DFT results

CH₂CH₂CHC* on Ru(0001); RPBE//rev-vdW-DF2 (remark: the same calculation in rev-vdW-DF2 missed its lab check); formation energy (reference species: CH₄(g), H₂(g)) 4.32 eV
atomic Mo adsorbed on Mo(110); optB88-vdW//rev-vdW-DF2 (remark: the same calculation in rev-vdW-DF2 missed its lab check); formation energy with solid elemental Mo as reference 1.03 eV